compound; space group; case; theory; theoretical band gap [eV]
WMo2S6; Cm, #8; -1.5% isotropic strain within the (001) plane; vdW-DF2; 0.88
ordered Sc0.5Al0.5N; P3m1, #156; -; HSE06; 4.35
BeHg2Zn; P21, #4; -; PBE+D3; 0.00
strontium lanthanum gallate; I4mm, #107; +1% isotropic strain within the (110) plane; WC; 3.29